Computed values

open-framework Si (Si24) (Cmcm), neutral Si vacancy (site 1 of 3), 60-atom cell, from the pure elements by DFT (r2SCAN) (remark: doubtful: it includes the strain energy of another functional's geometry) -> E_form 4.0 eV
TiPtSi2 (Pm), neutral Si vacancy (site 1 of 8), 32-atom cell, from the pure elements by DFT (PBE) (remark: doubtful: it includes the strain energy of another functional's geometry) -> E_form 1.7 eV
CaB6 (Pm-3m, cubic), neutral vacant Ca site (VCa), 56-atom supercell, B-rich conditions by DFT (r2SCAN) -> E_form 2.0 eV
W3MoS7Se (P3m1), neutral Se vacancy, 48-atom cell, from the pure elements by PBE+D3(BJ) -> E_form 2.6 eV
ordered ZnS0.5Se0.5 (P-4m2, tetragonal), neutral Se-on-S antisite (SeS), in-plane strain: -0.8% biaxial, plane: (001), cell size: 32 atoms, μ_i = μ_i(pure element) by MACE-MPA-0 (machine-learned potential) -> E_form 0.2 eV
ordered PbS0.5Te0.5 (R-3m, rhombohedral), neutral S-on-Te antisite (STe), 28-atom supercell, referenced to the pure elements by DFT (r2SCAN) -> E_form -0.2 eV
ordered Si0.5Ge0.5 (Pmc21, orthorhombic), neutral Ge-on-Si antisite (GeSi) (next to 3 Ge and 1 Si), 24-atom supercell, Ge-rich conditions by DFT (PBE) -> E_form 0.0 eV
ordered Hf0.25Zr0.75O2 (Pmm2, orthorhombic), neutral vacant O site (VO) (site 1 of 6), 24-atom supercell, referenced to the pure elements by MACE-MPA-0 (machine-learned potential) -> E_form 5.8 eV